DFT results

In6Ga2As5Sb3 [Pm, monoclinic] / DFT-HSE06 / calculated energy of the lowest unoccupied state relative to the highest occupied state: 0.000 eV
AgCuIn2Se2Te2 [C2], neutral In-on-Te antisite, 32-atom cell / vdW-DF-C09 / calculated energy of the lowest unoccupied state relative to the highest occupied state: 0.000 eV
Ba4PbSn3O12 [Im-3m], neutral Li interstitial, 40-atom cell / DFT-HSE06 / calculated energy of the lowest unoccupied state relative to the highest occupied state: 0.000 eV
FeOBr [P2/c], neutral Br vacancy, 24-atom cell / DFT-HSE06 / calculated energy of the lowest unoccupied state relative to the highest occupied state: 1.101 eV / total spin moment m_s of the cell: 1 μB / largest single-site spin moment (m_max): 4.000 μB
Mo2SSe2Te [P-6m2, hexagonal] / N12 / calculated energy of the lowest unoccupied state relative to the highest occupied state: 0.121 eV
BaSrSi [F-43m, cubic], neutral strontium vacancy (V_Sr), 24-atom cell / DFT-HSE06 (remark: doubtful) / calculated energy of the lowest unoccupied state relative to the highest occupied state: 0.163 eV
MgVSiO5 [Cc, monoclinic], neutral magnesium vacancy (Vac_Mg), 32-atom cell / DFT-HSE06 / calculated energy of the lowest unoccupied state relative to the highest occupied state: 1.153 eV / total spin moment m_s of the cell: 2 μB / largest single-site spin moment (m_max): 0.799 μB
α-cristobalite germanium oxide, nickel on the germanium site (Ni_Ge), 1 in 8 / r²SCAN+rVV10 / calculated energy of the lowest unoccupied state relative to the highest occupied state: 0.785 eV